Computed values

We ran r²SCANh on tetragonal Mg16TiSn7Ge8P32 (space group I-4) and found that its calculated electronic band gap Eg with SOC included is 1.82 eV, its density is 3.17 g cm⁻³ and its energy above the lowest-energy combination of other phases is 29 meV atom⁻¹.
When Tb10In3Sb3 (space group P-62m) is calculated with r²SCAN+rVV10, the density is 8.46 g cm⁻³, the energy above the lowest-energy combination of other phases is -6 meV atom⁻¹ and the electronic DOS g(EF) is 0.52 per eV per atom.
When orthorhombic TiTa3B4 (space group Pmm2) is calculated with DFT (r2SCAN), the bulk modulus B0 is 280 GPa.
When orthorhombic Mg5Au2Cd4 (space group Pbam) is calculated with DFT (r2SCAN), the E_form is -0.29 eV/atom.